Ba₂Zn (space group Cmc2₁) | r²SCAN | distance between the nearest barium and zinc atoms: 3.43 angstrom
Ag₂BaF₆Pd (space group C2/m), Hᵢ center | r2SCAN with HSE06 band edges | (0/1-) charge transition level below the CBM: 0.44 eV
Bi₂IrO₈Sc (space group Cmmm) | r²SCAN | Curie–Weiss temperature: -2.0 K
L21 Co₂FeGe | GGA-PBEsol | ρ(300 K): 7.5 micro-ohm cm